Computed values

α-cristobalite SiO2(101) with 4.9 single silanols per nm², reaction O-SiHMe(OEt)* + H2O → O-SiHMe(OH)* + EtOH (co-reactant's ligand exchange; following O-H* + SiHMe(OEt)2 → O-SiHMe(OEt)* + EtOH; the grafted Si is bonded to one O of the surface), 1.63 nm² cell | rev-vdW-DF2//r2SCAN+rVV10 (remark: not checked against measurements) | reactant adsorption energy (negative if bound) -0.73 eV | reaction energy from separated reactants to separated products 0.08 eV | ΔE from infinitely separated reactants to infinitely separated products for the best of the sites tested 0.02 eV | reaction energy ΔEr before product desorption, referenced to the separated reactants -0.75 eV | volatile by-product desorption energy 0.82 eV
hydroxylated α-Al2O3(0001) (15.3 bridging OH nm⁻²), reaction O-GaEt2* + H2O → O-GaEt(OH)* + C2H6 (co-reactant's ligand exchange; following O-H* + GaEt3 → O-GaEt2* + C2H6; the grafted Ga is bonded to one O and one OH of the surface), simulation cell of area 1.37 nm² | RPBE//r2SCAN+rVV10 (remark: not checked against measurements; includes a rearrangement of the surface) | reactant adsorption energy (negative if bound) -0.20 eV
Si(111), with one OH on each top Si atom, reaction O-H* + SiH3(NiPr2) → O-SiH3* + HNiPr2 (first ligand exchange), simulation cell of area 1.15 nm² | HSE06-D3(BJ)//r2SCAN+rVV10 with a CCSD(T) cluster correction (remark: not checked against measurements) | reactant adsorption energy (negative if bound) -0.57 eV | reaction energy from separated reactants to separated products -0.84 eV | reaction energy ΔEr before product desorption, referenced to the separated reactants -1.17 eV | volatile by-product desorption energy 0.33 eV
Ge(110), with one H on each top Ge atom, etch step (*Ge)(*GeH)GeCl2 + HCl(g) → (*Ge)GeCl3 + *GeH2 (HCl breaking the Ge-Ge chain bond; once the site has reacted with 1 HCl), 1.36 nm² cell | HSE06-D3(BJ)//r2SCAN+rVV10 with a ωB97M-V cluster correction (remark: not checked against measurements) | reactant adsorption energy (negative if bound) -0.27 eV
bare β-Ga2O3(010), reaction NH3 → NH2* + H* (dissociative adsorption), surface supercell of 1.37 nm² | rev-vdW-DF2//r2SCAN+rVV10 (remark: not checked against measurements) | adsorption energy before reaction (negative if bound) -1.82 eV | reaction energy relative to the separated reactants -2.26 eV | ΔE_rxn from the separated reactants to the product, at the most favourable site found -2.55 eV
β-Si3N4(0001) with surface group densities of 6.0 nm⁻² for NH2 and 6.0 nm⁻² for NH, etch step (*N)SnF3 + HF(g) → *NH + SnF4(g) (HF breaking the last Sn-N back bond; once the site has reacted with 2 HF; Sn in place of the reacting Si atom; the site also has a dative bond to *NH; the site also has a dative bond to *NH2), in-plane cell area of 1.50 nm² | RPBE//r2SCAN+rVV10 (remark: not checked against measurements) | reactant adsorption energy (negative if bound) -0.56 eV